Computed values

Within DFT-r2SCAN, Sr3AgO4 (space group P4/mmm, #123) is found to have a net magnetic moment μ of 0.0 μB/atom.
AgMn(PO4)2 (space group P-1) was studied in r2SCAN+U, where its B/G equals 0.93, its speed of longitudinal sound waves equals 4.59 km s⁻¹, its transverse elastic wave velocity v_t equals 3.05 km s⁻¹, its v_m equals 3.34 km s⁻¹, its Θ_D equals 427 K and its minimum lattice contribution to the thermal conductivity equals 1.1 W m⁻¹ K⁻¹.
Within DFT-r2SCAN, In5Ga4Bi2 (space group C2/m, #12) is found to have a N(E_F) of 0.34 per eV per atom.
Within r2SCAN+rVV10, In2BiAs (space group I-42d) is found to have a CIELAB lightness L* of 69, an a* value of 3, a CIE b* of 3 and a C*_ab of 4.